Calculations on tetragonal GdPaO₄ [I4₁/amd] with HSE06 hybrid DFT yield a calculated Eg^dir of 4.57 eV.

With r2SCAN meta-GGA, we obtain for trigonal Sc₃O [P3̄m1] (remark: the magnetic order is undecided) a magnetization M of 0.0 μB/atom.

With r2SCAN meta-GGA, we obtain for the (11-21) surface of CaBi4Si3O13 [P63] a surface energy γ of 0.8 J/m2.

With r2SCAN meta-GGA, we obtain for trigonal Ta₆Au₃N₂ [P3̄1m] a mass density of 16.69 g cm⁻³, an energy above the lowest-energy combination of other phases of 72 meV per atom, a crystal binding energy relative to isolated atoms of 6.69 eV per atom and a density of states at the Fermi energy of 0.51 per eV per atom.

With r2SCAN meta-GGA, we obtain for Ra2GeO4 [Pnma] a mean atomic volume of 18 A^3/atom.

With the study of a defect (r2SCAN, against HSE06's band edges), we obtain for Hᵢ in tetragonal AgCu₂TaTe₄ [P4̄2m] a formation energy of the defect with the Fermi level at mid-gap, under growth conditions that favour it of 1.86 eV.

Calculations on cubic MnIr₄Ga₃ [Fd3̄m] with r2SCAN meta-GGA yield a mass density of 15.47 g cm⁻³, a crystal binding energy relative to isolated atoms of 5.53 eV per atom and a density of states at the Fermi energy of 0.192 per eV per atom.

Calculations on orthorhombic La₄O₄SeS₂ [Amm2] with r2SCAN meta-GGA yield a shear modulus of 35 GPa and an elastic modulus of 93 GPa.

Calculations on the (102) surface of tetragonal Li₃TlCd₆In₂Te₄Se₈ [P4̄] with r2SCAN+rVV10 yield a surface energy γ of 0.5 J/m2.

With r2SCAN meta-GGA, we obtain for tetragonal DyRu₂Ge₂ [I4/mmm] a ΔHf of -0.7 eV per atom.

With r2SCAN meta-GGA, we obtain for Mg2GeSe3 [P-3m1] a r2SCAN electronic dielectric constant of 9.44.

With r2SCAN meta-GGA, we obtain for the (001) surface of orthorhombic NbFe₁₀Co₁₆Ni₈Ga₁₃ [Pmm2] a surface energy γ of 1.4 J/m2.